Within r²SCAN+rVV10, a surface Ru atom (bonded to 6 Al and 4 Ru, and to S of the adsorbate; 0.1 Å above the adsorbate-free surface's top heavy atom; one of 2 alike) beside intact adsorbed BuSH on bare (110) face of RuAl (coverage 1.00 per nm²) (remark: at best metastable, as a reacted form is lower) is found to have a d_min(Ru–Al) of 2.58 Å, a distance from Ru to its farthest bonded Al neighbor of 2.70 Å, a d_min(Ru–Ru) of 2.93 Å, a max. Ru-Ru bond distance of 3.07 Å and a Ru–S bond length to the adsorbate of 2.29 Å.